wurtzite Al0.67Sc0.33N with oxygen substituted on 6.25% of anion sites and a compensating cation-vacancy concentration of 2.08% of cation sites (stress-free, one quasi-random Al31Sc16N45O3 cell, uniform polarization reversal through the layered hexagonal structure) was studied in r²SCAN+rVV10 (remark: not checked against measurements), where its activation barrier for ferroelectric switching equals 91.8 meV per formula unit and its ΔE(reversed − initial), same dopant site occupancy equals 8.7 meV per formula unit. Mn atom loss on electron ionization of gas-phase Mn(OAc) (giving rearranged OAc⁺ + 2e⁻) was studied in PBE0-D3(BJ)//ωB97X-D3(BJ) (remark: not checked against measurements), where its thermochemical threshold at 0 K equals 11.64 eV. Within RPBE on r²SCAN geometries, vacancy-mediated copper diffusion in tetragonal dititanium nitride (Ti2N) (P42/mnm) (on Ti's site, paired with a vacancy of Ti, rich limits set by the pure elements or spontaneous vacancies, ignoring other compounds) (remark: the same calculation in r2SCAN missed its lab check; diffusion in real samples may be far faster) is found to have an activation energy of diffusion with equilibrium vacancies, Ti-rich of 5.26 eV and an activation energy of diffusion with equilibrium vacancies, N-rich of 3.48 eV. the gas-phase dissociative electron attachment e⁻ + Si(OH)2(OMe)2 → Si(OH)(OMe)2 + OH⁻ was studied in PBE0-D3(BJ)//ωB97X-D3(BJ) (remark: not checked against measurements), where its thermochemical threshold at 0 K equals 4.06 eV. aqueous [Se(OH)3]⁺ (trigonal pyramidal, singlet) was studied in B3LYP-D4/C-PCM with no outer waters, where its shortest distance from Se to a coordinated hydroxide oxygen equals 1.736 angstrom and its longest Se–OH bond length equals 1.754 angstrom. A Cl atom (in Cl2HfO; bonded to Hf; accepting an H bond from O; one of 2 alike) of the adsorbed product of the step O-HfCl3* + O → O-HfOCl2* + Cl (earlier: HfCl4 binds at O-H and loses Cl as HCl) on α-cristobalite SiO2(101) surface with 4.9 single silanol groups per nm² (coverage 0.61 per nm²) was studied in PBEsol ΔSCF on r²SCAN+rVV10 geometries (remark: its lab check passed, but had no case like this; the product may have lower forms), where its Cl 2p3/2 BE (vs. E_vac of the adsorbate-free surface, one-point calibration to experiment) equals 205.03 eV. Within DFT-r2SCAN, an In atom (bonded to 5 O at 2.05 to 2.32 Å) in amorphous In-Ga-Zn oxide (In:Ga:Zn = 1:1:2) (defect-free, quenched sample 6) (remark: such values missed their lab check, which had only other elements; a learned potential made the glass) is found to have a ¹¹⁵In C_Q of 316 MHz and an EFG asymmetry parameter η of 0.30. Cu(dmap)2 + H → Cu(CH3N(CH2)CH2CH(CH3)O)(dmap) + H2 (abstraction, gas phase) (dmap: 1-dimethylamino-2-propoxide) was studied in transition-state theory with Eckart tunneling on ωB97M-V//ωB97X-D3(BJ) (remark: not checked against measurements; spin-contaminated), where its log₁₀ of the rate coefficient in cm³ molecule⁻¹ s⁻¹ at 100 °C in the high-pressure limit equals -16.2, its log₁₀ of the rate coefficient in cm³ molecule⁻¹ s⁻¹ at 200 °C in the high-pressure limit equals -15.1, its log₁₀ of the rate coefficient in cm³ molecule⁻¹ s⁻¹ at 300 °C in the high-pressure limit equals -14.4 and its log₁₀ of the rate coefficient in cm³ molecule⁻¹ s⁻¹ at 400 °C in the high-pressure limit equals -13.9.